Computed values

compound  space group  method  result
silver copper gallium telluride (AgCu3Ga4Te8)  No. 1  DFT-HSE06  calculated fundamental gap including spin–orbit effects 1.07 eV
ZrCd4Ag8Si3S16  No. 119  r²SCANh  calculated fundamental gap including spin–orbit effects 2.00 eV; volumetric mass density 4.55 g/cm^3; energy above the convex hull of competing phases 39 meV per atom
scandium indium gallium sulfide (Sc16In15GaS48)  No. 1  HSE06+D3  calculated fundamental gap including spin–orbit effects 2.60 eV; volumetric mass density 3.78 g/cm^3; energy above the convex hull of competing phases 49 meV per atom
Ga7Ag16TlB8Se32  No. 82  DFT-HSE06  calculated fundamental gap including spin–orbit effects 1.68 eV; volumetric mass density 5.85 g/cm^3; energy above the convex hull of competing phases 26 meV per atom
ZnMg15Ge8Si8N32  No. 1  r²SCANh  calculated fundamental gap including spin–orbit effects 3.87 eV; volumetric mass density 3.97 g/cm^3; energy above the convex hull of competing phases 54 meV per atom
Au3GaN20O56  No. 2  HSE06+D3  calculated fundamental gap including spin–orbit effects 3.52 eV; volumetric mass density 2.92 g/cm^3; energy above the convex hull of competing phases 5 meV per atom
Al31Ge16SbTe16  No. 3  HSEsol  calculated fundamental gap including spin–orbit effects 0.81 eV; volumetric mass density 4.09 g/cm^3; energy above the convex hull of competing phases 36 meV per atom
Rb16Li8Al8H47Cl  P1  r²SCANh  calculated fundamental gap including spin–orbit effects 3.70 eV; volumetric mass density 2.41 g/cm^3; energy above the convex hull of competing phases 10 meV per atom
Sr16Y8Ta7NbO48  I4/m  DFT-HSE06  calculated fundamental gap including spin–orbit effects 5.21 eV
gallium aluminum phosphide (Ga7AlP8)  No. 216  DFT-HSE06  calculated fundamental gap including spin–orbit effects 2.23 eV
Al8Mg8O7N8Se  No. 1  DFT-HSE06  calculated fundamental gap including spin–orbit effects 4.07 eV; volumetric mass density 3.19 g/cm^3; energy above the convex hull of competing phases 139 meV per atom
La16GeSi23O72  No. 8  DFT-HSE06  calculated fundamental gap including spin–orbit effects 6.08 eV
Mo7Zr4SeO32  No. 1  r²SCANh  calculated fundamental gap including spin–orbit effects 4.01 eV; volumetric mass density 4.77 g/cm^3; energy above the convex hull of competing phases 26 meV per atom
Cd16Mg8OSe15S8  No. 1  HSEsol  calculated fundamental gap including spin–orbit effects 2.07 eV; volumetric mass density 4.72 g/cm^3; energy above the convex hull of competing phases 86 meV per atom
Pt8AgNa15H16F64  No. 5  DFT-HSE06  calculated fundamental gap including spin–orbit effects 3.81 eV
calcium magnesium cadmium telluride (CaMg3Cd12Te16)  No. 217  HSEsol  calculated fundamental gap including spin–orbit effects 1.63 eV; volumetric mass density 5.30 g/cm^3; energy above the convex hull of competing phases 28 meV per atom
Pb8Ti7SnO24  Pm-3m  DFT-HSE06  calculated fundamental gap including spin–orbit effects 2.79 eV; volumetric mass density 8.46 g/cm^3; energy above the convex hull of competing phases 56 meV per atom
Ti16CdSr7Ba8O48  No. 107  r²SCANh  calculated fundamental gap including spin–orbit effects 3.12 eV; volumetric mass density 5.63 g/cm^3; energy above the convex hull of competing phases 21 meV per atom
Pb24O23S  No. 38  HSE06+D3  calculated fundamental gap including spin–orbit effects 1.83 eV; volumetric mass density 9.50 g/cm^3; energy above the convex hull of competing phases 26 meV per atom
zirconium titanium tin oxide (Zr3TiSn4O12)  No. 6  DFT-HSE06  calculated fundamental gap including spin–orbit effects 3.43 eV
SrCa3Ti4O12  Pm  DFT-HSE06  calculated fundamental gap including spin–orbit effects 3.90 eV; volumetric mass density 4.34 g/cm^3; energy above the convex hull of competing phases 10 meV per atom
TiSn15O32  Fmmm  r²SCANh  calculated fundamental gap including spin–orbit effects 3.06 eV; volumetric mass density 6.83 g/cm^3; energy above the convex hull of competing phases 8 meV per atom
Pb5ZrTi4O15  Cmm2  HSEsol  calculated fundamental gap including spin–orbit effects 3.06 eV; volumetric mass density 8.05 g/cm^3; energy above the convex hull of competing phases 12 meV per atom
Ga15InTe8Se32  No. 82  HSEsol  calculated fundamental gap including spin–orbit effects 2.20 eV; volumetric mass density 5.39 g/cm^3; energy above the convex hull of competing phases 2 meV per atom